Relaxed structures from a DFT study of N on O's site near the interface of amorphous HfO2 on amorphous InGaZn4O7

They can include metastable forms and reference structures, such as a clean host or a free molecule. Learned potentials proposed many of the starting structures, and made any amorphous part.

A periodic cell (Ga11Hf40In11NO156Zn44, charge +1), relaxed in r2SCAN:
263
Lattice="11 0 0 0 11 0 0 0 26.5684" pbc="T T T"
O 4.353 8.598 0.304
O 0.036 7.18 0.579
O 2.965 6.513 0.731
In 1.452 2.489 0.84
O 9.678 9.493 0.848
O 6.758 8.967 0.938
Zn 2.445 8.385 1.002
Zn 0.065 10.832 1.006
Zn 7.305 7.096 1.129
O 6.14 5.54 1.327
O 1.232 4.448 1.439
Zn 5.889 1.789 1.451
O 1.748 10.008 1.525
In 7.968 10.515 1.602
O 5.152 10.965 1.583
O 10.804 1.582 2.011
Zn 4.465 6.136 2.122
Zn 10.12 7.924 2.17
Zn 3.292 10.992 2.161
O 7.769 1.46 2.284
O 2.587 1.81 2.454
O 5.377 3.22 2.617
Zn 5.539 9.121 2.552
O 8.848 4.132 2.703
Zn 6.867 4.39 2.734
Ga 9.256 2.372 2.782
O 8.392 7.262 2.791
Zn 1.327 5.101 3.187
O 3.287 5.338 3.543
N 4.682 7.68 3.453
O 7.075 10.025 3.602
Zn 0.941 1.754 3.689
In 3.671 3.172 3.706
O 0.041 6.48 3.667
O 10.18 9.174 3.892
O 3.918 10.655 4.047
In 8.985 5.709 4.138
Zn 5.749 0.284 4.327
O 1.643 3.444 4.419
Zn 8.159 8.678 4.446
O 9.894 1.858 4.518
O 2.07 8.337 4.498
Ga 3.294 6.875 4.642
O 7.033 4.937 4.662
Zn 10.057 10.928 4.725
Ga 0.292 7.959 4.753
O 5.098 7.487 5.043
O 1.188 0.246 5.085
O 4.996 2.085 5.051
Ga 2.663 9.988 5.125
Zn 6.307 3.409 5.468
O 8.286 7.203 5.689
Zn 1.012 4.617 5.867
O 10.034 4.924 5.855
Zn 9.519 3.039 6.111
O 8.879 10.341 6.142
O 2.398 6.046 6.18
Zn 6.504 6.241 6.181
O 5.971 10.804 6.346
Zn 5.273 8.962 6.465
Ga 1.142 1.32 6.622
O 0.075 7.91 6.581
O 7.726 2.373 6.736
Zn 4.651 1.269 6.751
O 3.261 9.385 6.815
Ga 7.652 0.454 6.919
O 0.447 2.975 6.932
O 5.362 4.571 6.9
O 2.825 1.05 7.347
In 9.494 6.517 7.31
Zn 10.194 9.55 7.421
Zn 3.686 5.25 7.52
Zn 1.866 7.612 7.579
O 0.041 0.32 7.713
O 5.954 7.646 7.741
O 7.797 5.348 7.993
In 6.593 3.593 8.393
Ga 2.679 10.423 8.42
O 5.219 1.971 8.499
O 7.646 0.196 8.739
Zn 0.649 3.874 8.71
O 10.816 5.626 8.706
O 3.303 6.83 8.759
O 9.376 8.367 8.796
O 1.397 9.132 8.796
O 2.618 4.095 8.889
Zn 4.6 8.243 9.127
Zn 3.33 2.317 9.218
Ga 0.256 0.927 9.442
In 6.816 6.424 9.451
O 4.231 10.156 9.493
Zn 5.772 0.446 9.578
O 2.075 0.745 9.813
O 10.71 2.599 9.832
O 5.365 4.936 9.998
In 7.938 9.447 9.964
O 7.369 3.148 10.408
In 3.283 5.508 10.433
Ga 10.341 5.956 10.434
In 0.055 8.982 10.409
O 10.085 10.889 10.38
Zn 8.258 1.413 10.49
O 6.229 8.158 10.46
O 8.482 6.167 10.833
O 6.951 0.038 11.135
O 4.081 2.106 11.058
O 0.61 7.112 11.09
Zn 5.571 3.403 11.353
In 3.389 10.976 11.508
Zn 8.452 4.316 11.601
O 9.101 8.899 11.629
O 10.462 4.593 11.699
O 3.825 7.118 11.713
Zn 10.806 2.678 11.787
O 1.62 9.823 11.926
O 2.365 4.665 12.138
Zn 2.177 7.985 12.177
Ga 5.347 8.016 12.194
O 9.123 1.655 12.318
Zn 9.54 10.72 12.317
Zn 2.759 2.682 12.4
Zn 8.413 7.359 12.548
O 4.813 9.73 12.494
O 1.047 1.839 12.972
Zn 6.393 10.849 12.991
Zn 0.564 5.526 13.079
O 5.155 4.042 13.169
O 6.568 7.104 13.234
O 3.793 0.88 13.467
O 8.201 4.167 13.524
Zn 3.483 5.014 13.75
Zn 1.129 10.902 13.728
O 6.585 1.666 13.824
O 1.493 7.164 13.77
Ga 8.307 2.347 13.891
Zn 6.496 5.164 13.895
O 9.664 6.689 13.866
O 10.283 10.027 13.933
Zn 10.831 8.173 14.342
O 7.183 9.637 14.31
O 2.957 3.144 14.399
O 10.934 4.303 14.632
Zn 4.119 10.251 14.631
Hf 4.832 2.229 14.718
O 4.535 8.269 14.825
O 2.212 9.743 14.918
Hf 1.113 2.705 15.008
O 9.376 1.601 15.193
Hf 9.288 5.307 15.343
Hf 8.788 10.356 15.398
O 3.104 5.757 15.485
O 7.257 5.965 15.517
Hf 2.624 7.733 15.463
Hf 6.511 7.922 15.491
O 1.011 0.873 15.628
O 4.802 0.696 16.049
O 5.08 3.772 16.054
O 8.516 8.373 16.089
O 8.188 3.811 16.213
O 0.674 7.965 16.174
O 7.587 0.498 16.562
O 10.273 10.034 16.667
O 1.828 3.332 16.814
Hf 1.341 10.289 16.902
O 5.4 6.566 17.033
O 5.951 9.107 17.048
O 9.821 6.053 17.125
Hf 8.759 2.124 17.228
Hf 3.385 4.641 17.182
O 2.926 8.792 17.238
Hf 6.595 4.746 17.362
Hf 10.11 8.055 17.474
Hf 5.892 0.082 17.693
O 1.96 0.721 18.112
O 10.259 3.55 18.064
Hf 4.514 7.934 18.207
O 10.158 1.067 18.321
O 7.252 2.861 18.326
O 2.995 6.249 18.36
Hf 0.913 2.322 18.53
O 4.907 4.272 18.524
O 7.691 5.794 18.727
O 0.342 9.401 18.677
O 8.755 8.665 18.925
O 7.503 0.271 19.041
O 4.756 9.893 18.978
O 5.114 1.501 19.233
O 2.331 3.82 19.219
Hf 9.561 5.128 19.197
O 0.292 6.848 19.347
Hf 9.378 10.608 19.574
O 5.648 7.441 19.873
Hf 4.199 3.238 20.114
Hf 1.85 5.684 20.114
Hf 7.209 1.984 20.324
Hf 7.67 7.734 20.347
O 8.652 3.63 20.383
Hf 1.071 8.77 20.408
O 0.632 2.011 20.533
O 2.393 10.315 20.564
Hf 4.35 10.977 20.56
O 2.748 7.568 20.67
O 10.945 4.685 20.763
O 8.982 1.11 20.873
O 8.967 6.409 20.959
O 5.906 3.414 21.131
O 10.887 10.348 21.082
O 3.325 1.675 21.185
O 3.576 5 21.224
O 8.383 9.503 21.295
O 6.156 0.512 21.457
Hf 10.004 2.737 21.578
Hf 4.683 7.387 21.703
Hf 1.579 0.716 21.84
O 4.671 9.456 21.916
O 10.951 7.986 22.106
O 6.692 8.028 22.224
O 1.407 5.948 22.363
Hf 10.227 5.89 22.477
O 7.849 2.529 22.697
O 5.751 5.89 22.665
Hf 9.841 9.876 22.848
Hf 6.492 10.079 22.802
O 10.84 1.149 22.966
O 1.737 3.278 22.976
Hf 6.542 4.064 22.997
O 1.686 9.709 23.017
O 10.289 3.934 23.211
Hf 2.969 4.69 23.177
O 3.57 7.297 23.407
O 8.277 5.485 23.468
Hf 1.538 7.718 23.504
O 8.241 10.876 23.588
O 4.625 3.469 23.652
O 2.378 1.004 23.777
O 8.813 8.275 23.826
Hf 7.109 7.069 24.117
O 5.686 0.542 24.248
Hf 0.524 2.496 24.484
O 10.975 6.719 24.527
O 5.904 8.809 24.595
Hf 7.751 1.51 24.687
O 10.795 9.655 24.726
Hf 4.046 1.881 24.873
Zn 9.117 4.154 24.913
O 2.525 5.693 24.924
O 7.165 3.569 24.998
Hf 1.82 10.462 24.979
O 9.528 2.098 25.13
O 5.615 6.078 25.28
O 2.167 8.44 25.356
Hf 3.991 7.181 25.501
O 2.386 2.918 25.589
O 10.967 4.133 25.717
Hf 9.841 8.104 25.663
O 3.626 0.019 25.812
O 8.194 6.992 25.945
O 0.784 0.9 26.027
Hf 5.518 10.164 26.139
O 7.245 0.372 26.329
Zn 5.895 4.373 26.314
O 5.1 2.574 26.398
Hf 1.097 5.64 26.397

A periodic cell (Ga11Hf40In11NO156Zn44, charge +2, net moment 1 μB), relaxed in r2SCAN:
263
Lattice="11 0 0 0 11 0 0 0 26.5684" pbc="T T T"
O 4.376 8.647 0.243
O 0.059 7.192 0.565
O 2.982 6.552 0.671
In 1.492 2.517 0.847
O 6.822 8.982 0.834
O 9.716 9.51 0.843
Zn 2.468 8.437 0.941
Zn 0.098 10.86 1.006
Zn 7.357 7.104 1.108
Zn 5.909 1.805 1.438
O 1.355 4.494 1.445
O 6.113 5.605 1.353
O 1.771 10.031 1.538
O 5.17 10.98 1.521
In 8.001 10.539 1.562
O 10.842 1.621 1.995
Zn 4.342 6.007 1.981
Zn 3.321 0.014 2.159
Zn 10.178 7.942 2.182
O 7.793 1.466 2.288
Zn 5.572 9.137 2.363
O 2.622 1.826 2.476
O 5.368 3.272 2.555
O 8.867 4.149 2.674
Zn 6.889 4.4 2.717
Ga 9.284 2.389 2.767
O 8.434 7.262 2.77
Zn 1.431 5.159 3.208
N 4.567 7.782 3.242
O 7.076 9.963 3.53
O 3.42 5.412 3.606
Zn 0.972 1.814 3.699
In 3.721 3.183 3.732
O 0.094 6.486 3.662
O 10.267 9.161 3.906
O 3.993 10.501 3.991
In 9.03 5.714 4.131
Zn 5.786 0.18 4.366
O 1.703 3.511 4.424
Zn 8.204 8.685 4.433
O 9.955 1.871 4.497
O 7.077 4.876 4.647
O 2.205 8.288 4.567
Zn 10.133 10.931 4.705
Ga 3.542 6.892 4.83
Ga 0.403 7.941 4.765
O 5.03 2.019 5.003
O 1.276 0.273 5.072
Ga 2.729 9.981 5.152
Zn 6.357 3.335 5.467
O 8.277 7.2 5.67
Zn 1.024 4.655 5.904
O 10.036 4.948 5.874
O 5.018 7.298 5.884
Zn 9.553 3.05 6.099
Zn 6.548 6.111 6.149
O 8.893 10.38 6.093
O 2.402 6.045 6.271
O 6.004 10.816 6.379
Ga 1.189 1.335 6.618
O 0.114 7.917 6.58
O 7.76 2.405 6.728
Zn 4.684 1.299 6.76
Zn 5.364 8.97 6.784
Ga 7.687 0.488 6.925
O 0.46 2.976 6.923
O 5.332 4.442 6.887
O 3.277 9.467 6.878
In 9.458 6.569 7.334
O 2.858 1.124 7.381
Zn 10.195 9.552 7.352
Zn 3.728 5.269 7.539
Zn 1.978 7.666 7.578
O 0.115 0.277 7.688
O 7.596 5.543 7.989
In 6.586 3.643 8.422
O 6.347 8.343 8.403
Ga 2.655 10.463 8.439
O 5.221 2.005 8.515
O 7.702 0.267 8.741
Zn 0.627 3.874 8.715
O 10.685 5.567 8.734
O 9.408 8.385 8.746
O 3.474 6.902 8.849
O 2.593 4.147 8.913
O 1.469 9.093 8.861
Zn 3.321 2.358 9.197
Ga 0.218 0.921 9.418
Zn 4.616 8.359 9.482
Zn 5.761 0.517 9.598
O 4.184 10.257 9.583
In 6.712 6.473 9.652
O 2.028 0.795 9.809
O 10.639 2.587 9.796
In 7.725 9.347 9.804
O 5.321 4.902 10.048
In 10.943 8.931 10.307
Zn 8.271 1.357 10.421
O 7.352 3.118 10.412
O 10.1 10.871 10.38
In 3.269 5.54 10.461
Ga 10.278 5.911 10.468
O 8.423 6.124 10.889
O 5.997 8.029 10.916
O 4.046 2.09 11.074
O 0.54 7.102 11.081
O 6.908 10.983 11.086
Zn 5.563 3.358 11.372
O 8.943 8.86 11.504
In 3.278 10.989 11.467
Zn 8.409 4.265 11.635
O 10.413 4.541 11.718
Zn 10.744 2.613 11.756
O 1.579 9.792 11.927
O 2.276 4.628 12.095
O 3.704 6.91 12.13
Zn 2.038 7.949 12.201
Zn 9.431 10.621 12.248
O 9.076 1.587 12.297
Zn 2.679 2.722 12.311
Zn 8.31 7.387 12.563
Ga 5.141 7.989 12.649
O 4.688 9.849 12.64
O 1.024 1.804 12.928
Zn 6.441 10.785 12.937
Zn 0.515 5.457 13.09
O 5.147 4.024 13.183
O 6.558 7.042 13.435
O 3.647 0.886 13.506
O 8.183 4.1 13.56
Zn 3.509 5.156 13.578
Zn 1.055 10.814 13.69
O 6.544 1.621 13.774
O 1.382 7.105 13.804
Ga 8.289 2.273 13.875
O 9.567 6.637 13.881
O 10.212 9.952 13.881
Zn 6.505 5.106 13.962
O 2.983 3.043 14.313
O 7.173 9.592 14.287
Zn 10.738 8.108 14.363
O 10.931 4.233 14.632
Hf 4.866 2.273 14.721
O 4.525 8.193 14.688
Zn 4.104 10.212 14.69
O 2.203 9.678 14.885
Hf 1.116 2.636 14.96
O 9.349 1.53 15.184
Hf 9.291 5.237 15.355
O 3.107 5.695 15.405
Hf 2.573 7.668 15.45
Hf 8.76 10.322 15.377
Hf 6.535 7.833 15.543
O 0.982 0.805 15.564
O 7.277 5.883 15.621
O 4.779 0.663 15.988
O 5.104 3.747 16.053
O 8.482 8.336 16.113
O 8.196 3.741 16.227
O 0.659 7.924 16.185
O 7.539 0.477 16.524
O 10.258 9.983 16.634
O 1.859 3.276 16.748
Hf 1.324 10.255 16.873
O 5.379 6.579 17.007
O 5.875 9.11 16.998
Hf 3.381 4.622 17.139
O 9.826 6.018 17.128
Hf 8.734 2.062 17.239
O 2.926 8.78 17.186
Hf 6.62 4.725 17.394
Hf 10.105 8.023 17.49
Hf 5.865 0.073 17.668
O 1.956 0.697 18.059
O 10.266 3.517 18.063
Hf 4.482 7.93 18.202
O 10.176 1.03 18.291
O 7.256 2.878 18.345
O 2.956 6.241 18.273
Hf 0.92 2.305 18.501
O 4.895 4.284 18.5
O 7.697 5.808 18.738
O 0.341 9.391 18.663
O 8.747 8.675 18.919
O 7.519 0.31 18.991
O 4.754 9.884 18.969
O 5.098 1.498 19.197
O 2.33 3.818 19.165
Hf 9.576 5.111 19.186
O 0.279 6.846 19.319
Hf 9.377 10.607 19.567
O 5.655 7.429 19.842
Hf 4.195 3.24 20.088
Hf 1.855 5.688 20.064
Hf 7.218 1.996 20.326
Hf 7.672 7.712 20.323
O 8.662 3.643 20.388
Hf 1.081 8.777 20.392
O 0.643 2.01 20.507
O 2.398 10.321 20.542
Hf 4.355 10.984 20.544
O 2.782 7.578 20.564
O 10.968 4.681 20.743
O 8.995 1.123 20.853
O 8.993 6.411 20.935
O 5.902 3.428 21.104
O 10.889 10.354 21.064
O 3.329 1.682 21.169
O 3.565 5.003 21.178
O 8.364 9.518 21.29
O 6.168 0.515 21.426
Hf 10.025 2.743 21.566
Hf 4.689 7.402 21.671
Hf 1.586 0.719 21.822
O 4.697 9.462 21.886
O 10.945 8.007 22.096
O 6.705 8.006 22.19
O 1.419 5.993 22.321
Hf 10.244 5.894 22.45
O 7.838 2.535 22.67
O 5.71 5.897 22.665
Hf 9.851 9.891 22.839
Hf 6.538 10.066 22.751
O 10.851 1.166 22.949
O 1.742 3.325 22.978
Hf 6.544 4.083 22.97
O 1.693 9.732 22.994
Hf 2.985 4.729 23.145
O 10.293 3.95 23.201
O 8.27 5.503 23.419
O 3.554 7.347 23.36
Hf 1.518 7.741 23.504
O 4.63 3.489 23.628
O 8.255 10.898 23.568
O 2.377 1.04 23.755
O 8.794 8.312 23.837
Hf 7.124 7.072 24.106
O 5.703 0.554 24.226
Hf 0.537 2.516 24.477
O 10.966 6.726 24.511
O 5.892 8.808 24.544
Hf 7.759 1.537 24.655
O 10.813 9.648 24.703
Hf 4.053 1.913 24.853
Zn 9.128 4.178 24.906
O 2.526 5.743 24.884
O 7.178 3.604 24.975
Hf 1.829 10.494 24.955
O 9.538 2.121 25.103
O 5.623 6.099 25.283
O 2.174 8.473 25.344
Hf 4.019 7.241 25.434
O 2.401 2.944 25.587
O 10.978 4.143 25.734
Hf 9.847 8.113 25.662
O 3.636 0.048 25.775
O 8.224 6.949 25.923
O 0.801 0.921 26.014
Hf 5.542 10.21 26.062
O 7.262 0.414 26.308
Zn 5.903 4.401 26.298
O 5.122 2.599 26.375
Hf 1.117 5.652 26.378

A periodic cell (Ga11Hf40In11NO156Zn44, charge +3), relaxed in r2SCAN:
263
Lattice="11 0 0 0 11 0 0 0 26.5684" pbc="T T T"
O 4.328 8.709 0.412
O 2.975 6.586 0.642
O 0.178 7.285 0.611
In 1.415 2.523 0.855
Zn 2.046 8.3 0.899
O 6.527 8.568 0.881
O 9.541 9.466 0.889
Zn 10.933 10.867 0.962
Zn 7.52 6.784 1.13
O 6.203 5.386 1.34
Zn 5.92 1.781 1.437
O 1.361 4.51 1.429
N 5.218 8.178 1.408
O 1.702 10.063 1.353
O 5.25 10.941 1.488
In 7.749 10.364 1.649
Zn 3.301 0.036 1.897
Zn 4.506 6.179 1.855
O 10.821 1.587 2.01
Zn 10.166 7.966 2.234
O 7.768 1.346 2.349
O 2.624 1.801 2.442
O 5.415 3.158 2.636
O 8.889 4.069 2.729
O 8.477 7.187 2.747
Ga 9.263 2.302 2.802
Zn 6.923 4.298 2.776
Zn 5.212 9.288 2.982
Zn 1.548 5.286 3.128
O 3.531 5.679 3.514
O 6.984 9.902 3.631
Zn 0.998 1.85 3.697
In 3.724 3.21 3.682
O 0.148 6.505 3.672
O 10.3 9.168 3.938
O 4.05 10.486 3.935
In 9.05 5.707 4.14
O 1.771 3.606 4.337
Zn 5.851 0.404 4.394
O 10.019 1.856 4.523
O 2.286 8.294 4.521
O 7.09 4.886 4.657
Zn 8.246 8.832 4.687
Ga 0.461 7.951 4.772
Zn 10.226 10.934 4.756
Ga 3.474 6.839 4.989
O 1.354 0.291 5.071
O 4.98 2.082 5.063
Ga 2.783 9.994 5.156
Zn 6.345 3.379 5.52
O 5.104 7.484 5.502
O 8.288 7.204 5.684
Zn 1.018 4.658 5.854
O 10.05 4.956 5.869
Zn 9.574 3.056 6.113
Zn 6.529 6.182 6.094
O 8.904 10.338 6.08
O 2.416 6.007 6.319
O 6.044 10.862 6.335
Ga 1.214 1.345 6.636
O 0.155 7.909 6.578
O 7.784 2.406 6.703
Zn 5.37 9.002 6.742
Zn 4.694 1.279 6.805
Ga 7.721 0.493 6.937
O 0.513 3.007 6.882
O 5.357 4.571 6.88
O 3.358 9.525 6.861
In 9.466 6.577 7.349
O 2.866 1.131 7.411
Zn 10.277 9.559 7.419
Zn 3.724 5.205 7.642
O 0.037 0.364 7.657
Zn 1.859 7.568 7.744
O 7.652 5.519 7.98
O 6.327 8.314 8.31
In 6.6 3.666 8.43
O 5.247 2.037 8.504
Ga 2.685 10.46 8.462
O 7.699 0.264 8.739
Zn 0.644 3.889 8.703
O 10.78 5.627 8.709
O 9.408 8.388 8.742
O 1.382 9.166 8.789
O 2.604 4.138 8.932
O 3.426 6.904 8.86
Zn 3.312 2.344 9.234
Ga 0.23 0.941 9.421
Zn 4.638 8.347 9.45
In 6.762 6.459 9.619
O 4.198 10.246 9.587
Zn 5.739 0.571 9.66
O 2.032 0.778 9.819
O 10.677 2.618 9.792
In 7.713 9.35 9.794
O 5.332 4.912 9.999
Zn 8.279 1.369 10.421
O 7.377 3.142 10.406
In 10.95 8.979 10.374
O 10.085 10.907 10.365
In 3.281 5.521 10.506
Ga 10.328 5.934 10.456
O 6.072 8.016 10.836
O 8.472 6.137 10.861
O 4.096 2.086 11.036
O 0.6 7.127 11.031
O 6.921 10.994 11.093
Zn 5.584 3.367 11.363
O 8.956 8.882 11.497
In 3.318 10.988 11.532
Zn 8.447 4.287 11.637
O 10.448 4.569 11.71
Zn 10.791 2.642 11.762
O 1.569 9.803 11.912
O 2.297 4.591 12.113
O 3.724 6.925 12.076
Zn 2.079 7.972 12.187
Zn 9.399 10.658 12.247
O 9.093 1.629 12.281
Zn 2.766 2.662 12.419
Zn 8.319 7.396 12.547
Ga 5.182 7.968 12.569
O 4.714 9.753 12.573
Zn 6.377 10.797 12.943
O 1.024 1.836 12.977
Zn 0.562 5.455 13.093
O 5.145 4.023 13.157
O 6.559 7.037 13.4
O 3.713 0.955 13.451
O 8.191 4.127 13.559
Zn 3.494 5.112 13.64
Zn 1.035 10.889 13.701
O 6.549 1.627 13.775
O 1.386 7.131 13.776
Ga 8.277 2.294 13.851
O 9.562 6.676 13.878
O 10.204 9.993 13.871
Zn 6.489 5.098 13.964
Zn 10.747 8.145 14.325
O 7.155 9.597 14.281
O 2.961 3.212 14.427
O 10.931 4.283 14.649
Zn 4.076 10.272 14.597
Hf 4.816 2.236 14.68
O 4.518 8.218 14.713
O 2.179 9.743 14.879
Hf 1.136 2.704 14.992
O 9.311 1.54 15.174
Hf 9.283 5.28 15.348
O 3.109 5.774 15.435
Hf 2.574 7.732 15.413
Hf 8.735 10.345 15.361
Hf 6.5 7.853 15.518
O 0.973 0.874 15.622
O 7.26 5.908 15.606
O 4.762 0.686 16.013
O 5.115 3.774 16.032
O 8.463 8.359 16.11
O 8.203 3.781 16.239
O 0.637 7.966 16.16
O 7.532 0.474 16.547
O 10.233 10.025 16.628
O 1.828 3.323 16.831
Hf 1.303 10.283 16.868
O 5.369 6.559 17.023
O 5.869 9.095 17.015
Hf 3.395 4.628 17.09
O 9.815 6.04 17.147
Hf 8.736 2.078 17.202
O 2.896 8.766 17.192
Hf 6.592 4.722 17.366
Hf 10.069 8.057 17.443
Hf 5.84 0.056 17.653
O 1.936 0.691 18.106
O 10.244 3.519 18.083
Hf 4.459 7.921 18.19
O 10.139 1.041 18.31
O 7.241 2.845 18.324
O 2.96 6.205 18.314
Hf 0.907 2.304 18.521
O 4.876 4.252 18.498
O 0.309 9.396 18.654
O 7.671 5.807 18.757
O 8.745 8.654 18.941
O 7.475 0.249 19.016
O 4.713 9.872 18.967
O 5.085 1.483 19.223
Hf 9.544 5.099 19.181
O 2.301 3.774 19.267
O 0.301 6.856 19.394
Hf 9.354 10.603 19.55
O 5.63 7.415 19.851
Hf 4.176 3.212 20.076
Hf 1.873 5.679 20.053
Hf 7.186 1.964 20.276
Hf 7.65 7.674 20.3
O 8.614 3.622 20.402
Hf 1.033 8.737 20.371
O 0.6 1.981 20.539
Hf 4.325 10.952 20.548
O 2.759 7.574 20.6
O 2.368 10.283 20.575
O 10.926 4.66 20.76
O 8.951 1.095 20.859
O 8.976 6.392 20.937
O 5.886 3.384 21.121
O 10.85 10.316 21.069
O 3.307 1.65 21.191
O 3.599 5.04 21.186
O 8.324 9.494 21.331
O 6.151 0.483 21.43
Hf 9.972 2.71 21.568
Hf 4.67 7.362 21.662
Hf 1.561 0.692 21.821
O 4.691 9.423 21.891
O 10.899 7.984 22.146
O 6.69 7.953 22.211
O 1.4 5.982 22.347
Hf 10.251 5.851 22.404
O 7.855 2.496 22.723
O 5.685 5.869 22.737
Hf 6.558 10.022 22.689
Hf 9.845 9.881 22.85
O 10.826 1.132 22.977
O 1.769 3.329 23.018
Hf 6.545 4.047 22.951
O 1.617 9.735 23.038
Hf 3.007 4.744 23.128
O 10.287 3.916 23.214
O 8.262 5.488 23.416
O 3.527 7.302 23.364
Hf 1.5 7.741 23.506
O 4.631 3.482 23.647
O 8.236 10.879 23.572
O 2.351 1.02 23.787
O 8.737 8.326 23.914
Hf 7.098 7.024 24.114
O 5.67 0.535 24.245
Hf 0.515 2.512 24.466
O 0.003 6.736 24.594
O 5.764 8.744 24.613
Hf 7.756 1.51 24.65
Hf 3.991 1.944 24.844
O 10.789 9.64 24.773
Zn 9.106 4.171 24.901
O 2.564 5.713 24.905
O 7.162 3.575 24.965
Hf 1.777 10.501 25
O 9.508 2.111 25.135
O 2.256 8.501 25.34
O 5.609 6.093 25.355
Hf 4.01 7.224 25.411
O 2.381 2.944 25.622
O 10.957 4.134 25.748
Hf 9.818 8.099 25.679
O 3.6 0.075 25.839
O 8.265 6.842 25.928
O 0.737 0.945 26.019
Hf 5.498 10.292 25.97
O 7.289 0.202 26.293
Zn 5.909 4.324 26.28
Hf 1.121 5.634 26.341
O 5.137 2.513 26.374
